DFT results

MoOCl₄* → MoOCl₃* + Cl* on Mo(321) already carrying 16.2 × 10¹⁴ B adatoms/cm² (A = 1.11 nm²) was studied in harmonic transition-state theory on r²SCAN+rVV10//rev-vdW-DF2 (remark: the same calculation in rev-vdW-DF2 missed its lab check on clean surfaces' barriers; the search may have missed a lower arrangement of the layer; may be too fast, as any rise to the separated fragments isn't counted), where its common logarithm of the reaction probability per molecule striking the surface from the gas at 300 °C equals 0.0.

A loss peak (mostly the Ge-H stretch of GeH bonded to three Ge) in the infrared difference spectrum (after less before, reacting groups only, field normal to the surface, 20 cm-1 line width) of the step AsH3(g) → AsH2* + H* (at two bonded surface atoms (bare Ge and bare Ge)) on otherwise H-saturated Ge(110) surface (simulation cell of 1.4 nm²) was studied in r²SCAN+rVV10 (remark: not checked against measurements; the product may have lower forms), where its equivalent single-line IR intensity of the bleach (peak-height basis, per cell) equals 17 km/mol.